Computed values

- amorphous form of InGaZnO₄, Ga atom (bonded to 4 O; 3.25 Å from the defect) at interstitial H (charge -1; as H on metal; nearest metals Ga at 1.6 Å, Zn at 1.8 Å, Ga at 2.9 Å, In at 3.0 Å and Ga at 3.2 Å): r²SCAN (remark: such values missed their lab check; a learned potential made the glass; usually not the lowest form at this charge) quadrupole interaction constant C_Q of the ⁷¹Ga nucleus 14.7 MHz, electric-field-gradient (EFG) asymmetry η 0.71
- diamond cubic elemental silicon (Fd3̄m), complex formed by a carbon interstitial defect and a substitutional aluminum dopant (Cᵢ–Al_Si), charge 0, spin 1/2, about C2v symmetry, nucleus: Si with 1 C at 1.82 Å and 3 Si at 2.33 to 2.46 Å, 1.82 Å from the atom with the most spin, mean of 2 alike: PBEsol on HSE06 geometries Voronoi atomic spin population ρ 0.023 electrons
- Mo(N(CH3)2)3N adsorbed on Mo/N-terminated β-Mo2N(001): rev-vdW-DF2 (remark: this method missed its lab check) formation energy (reference phases: Mo(s), CH₄(g), NH₃(g), H₂(g)) 2.49 eV
- cubic nickel (Fm3̄m), Au solute atom at the (111) surface, with respect to substitutional Au on a mid-terrace top-layer Ni site, unreconstructed stepped (332) surface with 11.3 Å wide terraces separated by close-packed, {111}-microfaceted B steps, one Au every 7.3 Å along the step direction: RPBE on rescaled PBEsol geometries (remark: not checked against measurements) site energy for substitution of a step-edge Ni atom -0.24 eV, relative energy of the solute on a first-layer Ni lattice site at the base of the step 0.56 eV, energy of the adatom site at the step, with the extra Ni atom at its bulk chemical potential -0.08 eV, terrace adatom site energy E_site (bulk reference for the extra host Ni atom) 0.36 eV
- initially bare monoclinic ZrO2(-111), after replacing 1.5 O per nm² by 2 F each, 1.33 nm² cell: rev-vdW-DF2//r2SCAN+rVV10 shift of the vacuum level from the unmodified surface, relative to the potential deep in the slab 0.14 eV
- the aqueous equilibrium [Fe(H2O)6]³⁺ + H2PO2⁻ ⇌ [Fe(H2PO2)(H2O)5]²⁺ + H2O, ligand, in any protonation state: hypophosphite: ωB97M-V/C-PCM//B3LYP-D4 with no outer waters (remark: the same calculation in ωB97M-V/SMD missed its lab check) binding constant expressed as log10 K at 25 °C 21.7
- Zr-doped ZnO (P63mc, 2.08% of Zn sites substituted, 8.8×10²⁰ cm⁻³), periodically repeated neutral dopants, lattice constants fixed at the undoped r2SCAN values: r²SCAN (remark: not checked against measurements) SOC-induced change in EF − E_CBM (undoped host, rigid-band approximation, same electron concentration) 0.000 eV
- the reaction CH3NH* → CH3N* + H* on Si-terminated CoSi2(111): RPBE//rev-vdW-DF2 Ea from the adsorbed reactant 1.50 eV
- B-tantalum(V) oxide, phosphorus-for-tantalum substitution (PTa): r²SCAN nearest-neighbour distance dNN of P (neighbour: O), charge 0 1.50 angstrom, magnitude of the P displacement from its lattice site for defect charge 0 1.62 angstrom, nearest-neighbour distance dNN of P (neighbour: O), charge -2 1.61 angstrom, magnitude of the P displacement from its lattice site for defect charge -2 0.43 angstrom
- SiH2(NHtBu)2 adsorbed on fluorinated α-Al2O3(0001), with 15.3 bridging F per nm², adsorbed without dissociation, 0.73/nm²: ωB97M-V//r2SCAN+rVV10 (remark: not checked against measurements) energy of adsorption, negative when adsorption is favorable -0.62 eV
- monoclinic (P21/c) ZrO2 with B on 12.5% of the cation sites and compensating vacancies on 3.12% of the O sites, stress-free, one quasi-random Zr28B4O62 cell: DFT-LDA (remark: not checked against measurements) ε∞ (mean) 4.92
- hexagonal Y₃NiAl₃Ge₂ (P6̄2m), structure optimized with r2SCAN: GGA-PBEsol Fermi velocity averaged over the Fermi surface 4.27 ×10⁵ m/s
- Ru (0001), bare, reaction RuO4 → RuO3* + O* at a full inhibitor layer of acetylacetone (enol) (bound by Hacac → C5H7O2* + ½ H2; 2.5 per nm²), 1.57 nm² supercell: optB88-vdW//r2SCAN+rVV10 (remark: not checked against measurements; the inhibitors move aside, over an unknown barrier) apparent activation energy relative to the separated reactants -3.14 eV, inhibitor-induced shift in transition-state energy (inhibited minus uninhibited surface, each at its best site) 1.42 eV, reaction energy from the separated reactants to the adsorbed products -4.14 eV
- a-HfO₂ (6.7 OH/nm²), reaction [C5H7O2]* + Hf(NMe2)4 → NMe2* + [C5H7O2]Hf(NMe2)3* (Hf(NMe2)4 = tetrakis(dimethylamido)hafnium) at a full inhibitor layer of acetylacetone (enol) (bound by Hacac + OH* → C5H7O2* + H2O; 3.3 per nm²), 1.19 nm² supercell: r2SCAN+rVV10 (remark: not checked against measurements; a product has no bond to the surface, and might desorb; one patch of a glass that a learned potential made) reaction energy from the separated reactants to the adsorbed products -0.61 eV
- BOH* dissociation to OH* + B* at the (110) surface of tungsten: rev-vdW-DF2 (remark: not checked against measurements) ΔrE for separately adsorbed species 0.09 eV
- beta-trisilicon tetranitride, manganese-for-silicon substitution (MnSi), charge state -2, 5 unpaired electrons, free-carrier scattering neglected, defect concentration 1 × 10²⁰ cm⁻³, T = 300 K, RTA: PBEsol (partly with r2SCAN force constants) + T-matrix and Boltzmann transport (remark: the same calculation in r2SCAN missed its lab check on dopants that give free carriers; the defect's scattering is probably a little low; leaves out scattering by the defect's spin or reorientation; may not be converged in the phonon mesh; this method makes the pure crystal's conductivity far too high) frequency below which phonons carry 50% of the heat 2.6 THz, MFP at the 50% point of the phonon thermal conductivity accumulation function 270 nm
- gas-to-solid reaction forming one MoSi₂(s) from MoCl₅(g) and 13/4 SiH₃Cl(g), with 5/4 SiCl₄(g), 13/4 H₂(g) and 13/4 HCl(g) as by-products: CCSD(T) with measured sublimation enthalpies and rev-vdW-DF2's formation energy of the solid reaction enthalpy ΔH at T = 298 K -4.50 eV
- amorphous InGaZnO_x (In/Ga/Zn molar ratio 1/3/6), Zn atom (bonded to 4 O; 3.60 Å from the defect) at an O vacancy holding one H (charge -1; as H on metal; the missing O was bonded to 1 In, 2 Ga and 1 Zn; nearest metals Ga at 1.7 Å, Ga at 1.7 Å, Zn at 1.9 Å, In at 2.6 Å and Ga at 3.2 Å): r²SCAN (remark: not checked against measurements; a learned potential made the glass; metals trap two of the electrons, and in HSE06 such forms are almost never as stable as charge +1; without the cell's charged background, about 0.2 eV higher per unit of positive charge; with the core hole its sign may differ) initial-state Zn 1s binding energy relative to the average for zinc in the defect-free film 0.54 eV, initial-state chemical shift of the Zn 1s XPS binding energy from the same atom's defect-free value 0.31 eV
- bare (111)-oriented iridium surface, C atom (bonded to 3 H and C; C-C 1.52 Å; 2.9 Å above the adsorbate-free surface's top heavy atom) of intact adsorbed AlEt3, surface concentration Γ = 0.98 nm⁻²: r2SCAN ΔSCF on r2SCAN+rVV10 geometries (remark: not checked against measurements; partly dissociated, with a bond stretched by over 18%) core-level C 1s binding-energy shift (relative to C bonded to 3 H and C in gaseous AlEt3, after adding the adsorbate-free surface's work function) -0.76 eV, initial-state part of the C 1s shift (relative to C bonded to 3 H and C in gaseous AlEt3, after adding the adsorbate-free surface's work function) 1.63 eV, final-state (screening) part of the C 1s shift (relative to C bonded to 3 H and C in gaseous AlEt3, after adding the adsorbate-free surface's work function) -2.39 eV
- AlN(0001) with every outermost Al atom capped, 75% by NH₂ and 25% by NH₃, reaction N-H* + Hf(OiPr)4 → N-Hf(OiPr)3* + iPrOH (Hf(OiPr)4 = tetraisopropoxohafnium), 1.00 nm² supercell: ωB97M-V//r2SCAN+rVV10 (remark: r2SCAN+rVV10 missed its lab check on barriers; a lower path may exist; crowded by its periodic images; the polar slab has an unscreened field) Ea from the adsorbed state 0.91 eV, apparent activation energy relative to the separated reactants -0.66 eV
- a-SiO₂ (4.1 OH/nm²), full inhibitor layer of butylamine (bound by BuNH2 + OH* → C4H10N* + H2O), in-plane cell area 1.45 nm², areal density of 3.4 molecules/nm²: r2SCAN+rVV10 (remark: one patch of a glass that a learned potential made; the full layer is unfavourable at 200 °C and 100 Pa; the slab has a lower form; this layer may not form) E_HOMO − E_vac of the slab -5.47 eV, conduction band minimum of the slab relative to vacuum -0.97 eV
- t-Hf₀.₅Zr₀.₅O₂:Al (P42/nmc) with 6.25% Al on the cation sublattice and 1.56% charge-compensating V_O on the O sublattice, epitaxial constraint: polar phase (111), biaxial strain 0%, orientation of lowest energy for this phase, 1 SQS, Hf₁₅Zr₁₅Al₂O₆₃: DFT-LDA (remark: the same calculation in r2SCAN+rVV10 missed its lab check; the tetragonal cell is distorted, and is tetragonal only on average; functionals disagree widely) mean strain-clamped static permittivity, electronic plus ionic 48.5, out-of-plane static permittivity at fixed strain, fourfold axis about 55° from the film normal 33.9, minimum principal value of the static relative permittivity tensor at fixed strain 19.7, ε2^S (static, ε1^S ≤ ε2^S ≤ ε3^S, principal values) 38.7, highest principal static k value at fixed strain 87.0
- Mo(100) slab with a single Ga-for-Mo substitution at 1.4 Å depth: rev-vdW-DF2 h_Ga above the clean-surface top atomic plane -1.37 angstrom, displacement Δr of Ga from its nominal lattice site 0.13 angstrom, distance from the gallium atom to its nearest molybdenum neighbor 2.72 angstrom, Ga Bader charge -0.18 e, maximal displacement magnitude among host atoms 0.53 angstrom
- CH₃CCH* dissociation to CH₂CCH* + H* at the (111) surface of copper: harmonic transition-state theory on optB88-vdW//rev-vdW-DF2 (remark: the same calculation in rev-vdW-DF2 missed its lab check on barriers) 200 °C forward rate constant, log10(k/s⁻¹) -1.5, 300 °C forward rate constant, log10(k/s⁻¹) 1.0, 400 °C forward rate constant, log10(k/s⁻¹) 2.7, log10 of the reverse rate coefficient in s⁻¹ per surface site at 300 °C, for unit coverages of the reacting species 6.7, log10 γ at 300 °C, γ = reaction probability per gas-surface collision -5.2